First-principles data

PET-OMat-S (machine-learned potential) run on Au5Bi2Ga2Pd in P3m1, no. 156 (remark: doubtful: it relaxed to a cell whose proportions differ from the given one's by over 8%) finished: shear modulus (Hill average) = 6.61 GPa, Young's modulus (Hill average) = 19.18 GPa, elastic constant C11 = 92.85 GPa, elastic constant C12 = 76.48 GPa, elastic constant C13 = 52.96 GPa, elastic constant C33 = 62.72 GPa
PET-OMat-S (machine-learned potential) run on Zr3Nb3Ir2 in Pmm2 finished: shear modulus (Hill average) = 61.84 GPa, Young's modulus (Hill average) = 165.7 GPa, Poisson's ratio (Hill average) = 0.340, longitudinal speed of sound in a polycrystal = 4.935 km/s, transverse speed of sound in a polycrystal = 2.430 km/s, elastic Debye temperature = 306.8 K
PET-MAD-S 1.6 (machine-learned potential) run on GeInN2Ti4 in P-6m2, no. 187 finished: shear modulus (Hill average) = 93.99 GPa, Young's modulus (Hill average) = 231.6 GPa, elastic constant C11 = 252.5 GPa, elastic constant C12 = 85.33 GPa, elastic constant C13 = 91.85 GPa, elastic constant C33 = 254.0 GPa
PET-MAD-S 1.6 (machine-learned potential) run on O5RaSr4 in C2/m, no. 12 finished: shear modulus (Hill average) = 47.31 GPa, Young's modulus (Hill average) = 119.1 GPa, Poisson's ratio (Hill average) = 0.259, longitudinal speed of sound in a polycrystal = 4.964 km/s, transverse speed of sound in a polycrystal = 2.832 km/s, elastic Debye temperature = 354.4 K
SevenNet-l3i5 (machine-learned potential) run on Co2FeZr2 in Immm, no. 71 finished: shear modulus (Hill average) = 20.62 GPa, Young's modulus (Hill average) = 59.04 GPa, Poisson's ratio (Hill average) = 0.431, longitudinal speed of sound in a polycrystal = 4.762 km/s, transverse speed of sound in a polycrystal = 1.653 km/s, elastic Debye temperature = 223.6 K
PET-OMat-S (machine-learned potential) run on Cu3Au-type Ir3Nb finished: shear modulus (Hill average) = 191.0 GPa, Young's modulus (Hill average) = 469.9 GPa, elastic constant C11 = 475.1 GPa, elastic constant C12 = 197.9 GPa, elastic constant C44 = 236.7 GPa, Poisson's ratio (Hill average) = 0.230
MACE-MPA-0 (machine-learned potential) run on Al5Pt2Ti in I4/mmm, no. 139 finished: shear modulus (Hill average) = 57.35 GPa, Young's modulus (Hill average) = 147.3 GPa, elastic constant C11 = 177.1 GPa, elastic constant C12 = 67.75 GPa, elastic constant C13 = 81.06 GPa, elastic constant C33 = 219.8 GPa
r2SCAN+D3(BJ) run on AsClTe in P3m1, no. 156 finished: shear modulus (Hill average) = 19.76 GPa, Young's modulus (Hill average) = 49.11 GPa, elastic constant C11 = 84.17 GPa, elastic constant C12 = 20.07 GPa, elastic constant C13 = 16.01 GPa
PET-OMat-S (machine-learned potential) run on Hg2STe in Pmc21, no. 26, with the lattice vectors of Cd2STe finished: shear modulus (Hill average) = 9.62 GPa, Young's modulus (Hill average) = 26.93 GPa, Poisson's ratio (Hill average) = 0.400, longitudinal speed of sound in a polycrystal = 2.766 km/s, transverse speed of sound in a polycrystal = 1.131 km/s, elastic Debye temperature = 121.4 K
BEEF-vdW run on GeHfMnRh in F-43m, no. 216 finished: shear modulus (Hill average) = 80.89 GPa, Young's modulus (Hill average) = 211.9 GPa, elastic constant C11 = 306.3 GPa, elastic constant C12 = 125.5 GPa, elastic constant C44 = 75.09 GPa, Poisson's ratio (Hill average) = 0.310
MACE-MPA-0 (machine-learned potential) run on IrCoPbO6 in P-31c finished: shear modulus (Hill average) = 37.74 GPa, Young's modulus (Hill average) = 97.44 GPa, highest zone-centre vibration of the computed cell = 568.1 cm⁻¹, energy relative to the P312 order = -2.209 meV/atom, Poisson's ratio (Hill average) = 0.291, longitudinal speed of sound in a polycrystal = 4.004 km/s
PET-OMAD-S (machine-learned potential) run on Cl3KNa2 in P-3m1, no. 164 finished: shear modulus (Hill average) = 13.08 GPa, Young's modulus (Hill average) = 32.85 GPa, elastic constant C11 = 36.84 GPa, elastic constant C12 = 13.09 GPa, elastic constant C13 = 15.68 GPa, elastic constant C33 = 39.24 GPa
PET-OMat-S (machine-learned potential) run on AgCuHgGeSe4 in Aem2 finished: shear modulus (Hill average) = 15.81 GPa, Young's modulus (Hill average) = 42.78 GPa, highest zone-centre vibration of the computed cell = 243.0 cm⁻¹, energy relative to the I-4 order = 30.94 meV/atom, Poisson's ratio (Hill average) = 0.353, longitudinal speed of sound in a polycrystal = 3.381 km/s
PET-OMat-S (machine-learned potential) run on Ag2HgSSnTe3 in Cm, no. 8 finished: shear modulus (Hill average) = 12.35 GPa, Young's modulus (Hill average) = 33.14 GPa, Poisson's ratio (Hill average) = 0.342, longitudinal speed of sound in a polycrystal = 2.902 km/s, transverse speed of sound in a polycrystal = 1.422 km/s, elastic Debye temperature = 149.3 K
PET-OMat-S (machine-learned potential) run on Ru5Ti3 in P4/mmm, no. 123 finished: shear modulus (Hill average) = 89.76 GPa, Young's modulus (Hill average) = 236.3 GPa, elastic constant C11 = 346.3 GPa, elastic constant C12 = 148.2 GPa, elastic constant C13 = 151.8 GPa, elastic constant C33 = 331.9 GPa
PET-OMat-S (machine-learned potential) run on RbScTe2 in R-3m, no. 166 finished: shear modulus (Hill average) = 17.56 GPa, Young's modulus (Hill average) = 43.85 GPa, elastic constant C11 = 53.36 GPa, elastic constant C12 = 14.68 GPa, elastic constant C13 = 18.01 GPa, elastic constant C33 = 53.41 GPa
GGA-PBEsol run on MgTe3Zn2 in Imm2, no. 44 finished: shear modulus (Hill average) = 18.41 GPa, Young's modulus (Hill average) = 48.63 GPa, Poisson's ratio (Hill average) = 0.321, longitudinal speed of sound in a polycrystal = 3.730 km/s, transverse speed of sound in a polycrystal = 1.917 km/s
PET-OMat-S (machine-learned potential) run on AlMn3Ta2 in P4/mmm, no. 123 finished: shear modulus (Hill average) = 90.35 GPa, Young's modulus (Hill average) = 232.9 GPa, elastic constant C11 = 308.4 GPa, elastic constant C12 = 122.0 GPa, elastic constant C13 = 117.5 GPa, elastic constant C33 = 322.1 GPa
MACE-MPA-0 (machine-learned potential) run on Cu2LuMg in Amm2, no. 38 finished: shear modulus (Hill average) = 26.36 GPa, Young's modulus (Hill average) = 69.29 GPa, energy relative to the Fm-3m structure = 41.51 meV/atom, Poisson's ratio (Hill average) = 0.315, longitudinal speed of sound in a polycrystal = 3.659 km/s, transverse speed of sound in a polycrystal = 1.903 km/s
PET-OMat-S (machine-learned potential) run on Co2TaAl in P4/mmm, on the lattice of Ti2TaAl finished: shear modulus (Hill average) = 28.41 GPa, Young's modulus (Hill average) = 69.08 GPa, elastic constant C11 = 65.84 GPa, elastic constant C12 = 18.87 GPa, elastic constant C13 = 29.43 GPa, elastic constant C33 = 83.62 GPa
Stillinger-Weber (force field) run on Zn5S4Te in I-4 finished: shear modulus (Hill average) = 29.91 GPa, Young's modulus (Hill average) = 79.51 GPa, elastic constant C11 = 114.7 GPa, elastic constant C12 = 58.96 GPa, elastic constant C13 = 60.68 GPa, elastic constant C33 = 108.2 GPa
GGA-PBEsol run on AlFe2GaIr2Ti2 in P-4m2, no. 115 finished: shear modulus (Hill average) = 124.2 GPa, Young's modulus (Hill average) = 316.8 GPa, elastic constant C11 = 404.1 GPa, elastic constant C12 = 140.8 GPa, elastic constant C13 = 159.5 GPa, elastic constant C33 = 386.5 GPa
MACE-MPA-0 (machine-learned potential) run on Hf3Mo4N7 in C2/m, no. 12 finished: shear modulus (Hill average) = 95.29 GPa, Young's modulus (Hill average) = 257.2 GPa, Poisson's ratio (Hill average) = 0.349, longitudinal speed of sound in a polycrystal = 6.169 km/s, transverse speed of sound in a polycrystal = 2.968 km/s, elastic Debye temperature = 444.6 K
MACE-MPA-0 (machine-learned potential) run on Ta6TiV3Ag2 in I4mm (remark: doubtful: it relaxed to a cell whose proportions differ from the given one's by over 8%) finished: shear modulus (Hill average) = 31.76 GPa, Young's modulus (Hill average) = 88.53 GPa, elastic constant C11 = 184.1 GPa, elastic constant C12 = 118.0 GPa, elastic constant C13 = 128.7 GPa, elastic constant C33 = 143.1 GPa